GaIr₅Sc₄ in P4/mmm, (110)-oriented surface by DFT (r2SCAN) → surface energy 1.83 J/m2
Al₄Fe₃Mn in I4/mmm, (211)-oriented surface by DFT (r2SCAN) → surface energy 1.95 J/m2
AlHg₂CuTe₄ in I4̄, (110)-oriented surface by r2SCAN+rVV10 → surface energy 0.53 J/m2
Os₂TaTi in Fm3̄m, (211)-oriented surface by DFT (r2SCAN) → surface energy 2.80 J/m2
Bi₃Ba₅ in P6₃/mcm, (0001)-oriented surface by r2SCAN+rVV10 (remark: may be polar) → surface energy 0.54 J/m2
Tl₂GeO₃ in C2/c, (110)-oriented surface by DFT (r2SCAN) → surface energy 0.21 J/m2
Ni₅TaTe₂ in I4/mmm, (001)-oriented surface, NM calculation by r2SCAN+rVV10 → surface energy 0.28 J/m2
ZnLaSbTe in P3̄m1, (0001)-oriented surface by r2SCAN+rVV10 → surface energy 0.13 J/m2